La6Al2NO (Fm-3m), Si replacing Al (Si_Al), sublattice concentration 1/8
functional: DFT-r2SCAN
length of lattice vector a: 10.11 angstrom
⟨d⟩ from the doped site to its 12 NNs: 3.544 angstrom
relative change in mean atomic volume: -0.637 %

CdI2-type PdTe2, P replacing Te (P_Te), sublattice concentration 1/18
functional: DFT-r2SCAN
length of lattice vector a: 4.046 angstrom
unit-cell parameter c: 5.208 angstrom
⟨d⟩ from the doped site to its 3 NNs: 2.447 angstrom
relative change in mean atomic volume: -1.350 %

hexagonal WSi2
functional: DFT-r2SCAN
length of lattice vector a: 4.581 angstrom
unit-cell parameter c: 6.612 angstrom
observed: a = 4.614, c = 6.414 Å (hexagonal)

Fe7InN2 (Fm-3m), C replacing N (C_N), sublattice concentration 1/8
functional: DFT-r2SCAN
length of lattice vector a: 7.701 angstrom
⟨d⟩ from the doped site to its 6 NNs: 1.927 angstrom
relative change in mean atomic volume: 0.383 %

Lu2Sn2O7 (Fd-3m), Sr substituting for Lu, 1 in 8
functional: DFT-r2SCAN
length of lattice vector a: 10.35 angstrom
⟨d⟩ from the doped site to its 8 NNs: 2.558 angstrom
relative change in mean atomic volume: 1.564 %

MAX-phase Ti2GaN, In replacing Ti (In_Ti), 25% In doping
functional: DFT-r2SCAN
length of lattice vector a: 3.064 angstrom
unit-cell parameter c: 15.15 angstrom
⟨d⟩ from the doped site to its 3 NNs: 3.064 angstrom
relative change in mean atomic volume: 19.46 %

TiNb3CN3 (R3m)
functional: DFT-r2SCAN
length of lattice vector a: 3.106 angstrom
unit-cell parameter c: 30.48 angstrom
density: 7.445 g cm⁻³
average nearest-neighbor distance ⟨d_NN⟩: 2.160 angstrom
min. internuclear distance: 2.086 angstrom

CuMoO4-III (P-1), vanadium replacing Cu, sublattice concentration 1/4
functional: DFT-PBEsol
remark: not the ground state
length of lattice vector a: 4.592 angstrom
lattice parameter b: 4.879 angstrom
unit-cell parameter c: 5.695 angstrom
⟨d⟩ from the doped site to its 4 NNs: 1.858 angstrom
relative change in mean atomic volume: -3.238 %

FeSi-type RuSi (P2_13), Zn replacing Si (Zn_Si), sublattice concentration 1/16
functional: DFT-r2SCAN
length of lattice vector a: 4.709 angstrom
⟨d⟩ from the doped site to its 13 NNs: 2.717 angstrom
relative change in mean atomic volume: 0.229 %

AgCuF6 (R-3)
functional: DFT-PBEsol
length of lattice vector a: 5.242 angstrom
unit-cell parameter c: 13.53 angstrom
density: 4.415 g cm⁻³
average nearest-neighbor distance ⟨d_NN⟩: 1.900 angstrom
min. internuclear distance: 1.880 angstrom

MnFe4Co3 (R-3m)
functional: DFT-r2SCAN
length of lattice vector a: 8.037 angstrom
unit-cell parameter c: 4.947 angstrom

TaWS3Se (Pm), Sb substituting for S (site 6 of 6), 1 in 12
functional: r2SCAN+D3(BJ)
length of lattice vector a: 5.689 angstrom
lattice parameter b: 3.266 angstrom
unit-cell parameter c: 12.63 angstrom
⟨d⟩ from the doped site to its 3 NNs: 2.863 angstrom
relative change in mean atomic volume: 1.331 %

Ba2ZnWO6 (Fm-3m), Mo replacing W (Mo_W), sublattice concentration 1/4
functional: DFT-r2SCAN
length of lattice vector a: 8.132 angstrom
⟨d⟩ from the doped site to its 6 NNs: 1.929 angstrom
relative change in mean atomic volume: -0.177 %

CsRbBr2F2 (I4mm)
functional: DFT-HSE06
length of lattice vector a: 4.219 angstrom
unit-cell parameter c: 20.13 angstrom
density: 3.858 g cm⁻³
average nearest-neighbor distance ⟨d_NN⟩: 2.577 angstrom
min. internuclear distance: 2.348 angstrom

V9Te8 (P1), Bi replacing vanadium (Bi_V) (site 1 of 9), sublattice concentration 1/18
functional: DFT-r2SCAN
remark: doubtful
length of lattice vector a: 7.514 angstrom
lattice parameter b: 7.522 angstrom
unit-cell parameter c: 7.939 angstrom
⟨d⟩ from the doped site to its 8 NNs: 3.058 angstrom
relative change in mean atomic volume: 15.49 %

Hf4Sb2AsP (P-3m1)
functional: DFT-r2SCAN
length of lattice vector a: 3.852 angstrom
unit-cell parameter c: 13.13 angstrom